cyclo-CH(SiI2)CHCHCHCH/NiSi(111) (Ni/Si termination) | r2SCAN+rVV10//rev-vdW-DF2 (remark: the same calculation in rev-vdW-DF2 missed its lab check) | formation energy referenced to gas-phase HI, SiH4, CH4 and H2 2.23 eV
cyclo[CH2CHCHCHCHCH] adsorbed on Al-terminated RuAl(100) | RPBE//rev-vdW-DF2 (remark: the same calculation in rev-vdW-DF2 missed its lab check) | energy of formation from CH4(g) and H2(g) 6.87 eV
self-trapped holes (a peroxide at charge +2) in amorphous In-Zn oxide (In:Zn = 2:1), on atoms within a few Å of an O site at the top of the valence band, originally bonded to Zn at 1.88 Å, Zn at 1.90 Å, In at 2.05 Å, Fermi level at the conduction band minimum, against the perfect film | HSE06 (relaxed in HSE06) (remark: a learned potential made the glass; not checked against measurements, and a related check on crystals missed; one site in one model) | energy required to form the defect in charge state +2 2.13 eV
Cl occupying the oxygen site in amorphous 2:2:1 In-Ga-Zn oxide, EF = E_CBM, chemical potentials from ½Cl2 and ½O2, O site with bonds of 1.93 Å to Ga, 2.09 and 2.15 Å to In and 2.15 Å to Zn before substitution | HISS (remark: a learned potential made the glass; not checked against measurements; one site in one model) | energy required to form the defect in charge state +1 3.07 eV
single Cl-for-O substitution in amorphous-phase In2O3, site-averaged, EF at the CBM, relative to ½Cl2 and ½O2 | DFT (r2SCAN) (remark: a learned potential made the glass; not checked against measurements; some sites trap no further electrons) | energy required to form the defect in charge state +1 1.14 eV
SiH3SiH2 adsorbed on Mo(110) with an F precoverage of 10.7 nm⁻², slab cell with a surface area of 1.12 nm² | r2SCAN+rVV10//rev-vdW-DF2 (remark: the same calculation in rev-vdW-DF2 missed its lab check on clean surfaces; the layer rearranges into a higher form than its reference, and a lower one may exist; the layer has a lower arrangement that the search missed) | energy of formation from SiH4(g) and H2(g) -2.07 eV | change in adsorption energy relative to the clean surface (positive = weaker binding) 0.40 eV
CHC(O)CHC(C)O adsorbate on Rh(211) | RPBE//rev-vdW-DF2 (remark: the same calculation in rev-vdW-DF2 missed its lab check) | formation energy referenced to gas-phase CH4, H2O and H2 8.39 eV
Ni(CH3N(CH2)CH2CH(CH3)O) adsorbed on Ni-terminated δ-Ni2Si(100) (axes b < a < c) | optB88-vdW//rev-vdW-DF2 (remark: the same calculation in rev-vdW-DF2 missed its lab check) | ΔEf (vs. Ni(s), CH4(g), NH3(g), H2O(g), H2(g)) 3.46 eV
O_i in a-InGaZnO4, at a site where it rests at charge 0 as a peroxide ion, with O bonded to In at 2.12 Å, In at 2.16 Å, and O bonded to In at 2.11 Å, Fermi level at the conduction band minimum, against ½O2 | hybrid DFT (HSE06) (remark: a learned potential made the glass; not checked against measurements, and a related check on crystals missed; one site in one model) | energy required to form the defect in charge state 0 0.93 eV | energy required to form the defect in charge state -2 -1.21 eV
CH3CH2CH2 adsorbate on Ni(111) | optB88-vdW//rev-vdW-DF2 (remark: the same calculation in rev-vdW-DF2 missed its lab check) | energy of formation from CH4(g) and H2(g) 1.66 eV
Mo/N-terminated β-Mo2N(001) with adsorbed CH2C(CH)CH2 | RPBE//rev-vdW-DF2 (remark: the same calculation in rev-vdW-DF2 missed its lab check; the program warned about an electronic state) | energy of formation from CH4(g) and H2(g) 3.97 eV
SiHSiH adsorbate on Ru(10-11) | optB88-vdW//rev-vdW-DF2 (remark: the same calculation in rev-vdW-DF2 missed its lab check; an adsorbate has partly split) | energy of formation from SiH4(g) and H2(g) -4.40 eV